Simulation summary

compound & symmetry & functional & result \\
\hline
Y$_{6}$Pd$_{2}$Au & Immm, #71 & r²SCAN & ε$_{2}$ at 0.5 eV excluding the intraband (Drude) term 60; ε$_{2}$ at 0.75 eV excluding the intraband (Drude) term 48; ε$_{2}$ at 1 eV excluding the intraband (Drude) term 40; ε$_{2}$ at 1.25 eV excluding the intraband (Drude) term 34; ε$_{2}$ at 1.5 eV excluding the intraband (Drude) term 24; ε$_{2}$ at 2 eV excluding the intraband (Drude) term 19 \\
CsLuTe$_{3}$O$_{8}$ & R-3, #148 & r²SCAN & occupation n_5p per Cs atom 6.0; centroid of the occupied Cs 5p PDOS (E$_{VBM}$ = 0) -6.36 eV; occupation n_5d per Lu atom 1.2; centroid of the occupied Lu 5d PDOS (E$_{VBM}$ = 0) -3.22 eV; occupation n_4f per Lu atom 14; centroid of the occupied Lu 4f PDOS (E$_{VBM}$ = 0) -2.06 eV \\
ZnGaAl5 & P4/mmm & r²SCAN & density of electronic states at ε$_{F}$ 0.37 per eV per atom \\
Cs$_{4}$Os$_{2}$OCl$_{10}$ & Pbca, #61 & r2SCAN+rVV10 & mean atoms-in-molecules (AIM) basin volume for Cs 36.0 Å³; mean atoms-in-molecules (AIM) basin volume for Os 13.6 Å³; mean atoms-in-molecules (AIM) basin volume for O 12.0 Å³; mean atoms-in-molecules (AIM) basin volume for Cl 29.3 Å³ \\
Zr$_{2}$Tc & Cmcm, #63 & r²SCAN & mean Bader charge on zirconium atoms 0.89 e; mean Bader charge on technetium atoms -1.77 e \\
UCe$_{2}$Se$_{3}$S$_{3}$ & P$\bar{6}$2m & r²SCAN & magnetisation μ$_{0M}$ 0.12 T; spin polarization at the Fermi level 91 % \\
LaRuCu & Imma & r²SCAN & density of electronic states at ε$_{F}$ 0.70 per eV per atom \\
Cu$_{2}$CdGeTeS$_{3}$ & Cm, #8 & r²SCAN & single-crystal elastic constant C11 118 GPa; single-crystal elastic constant C12 36.3 GPa; single-crystal elastic constant C13 55.2 GPa; single-crystal elastic constant C22 111 GPa; single-crystal elastic constant C23 59.2 GPa; single-crystal elastic constant C33 86.8 GPa \\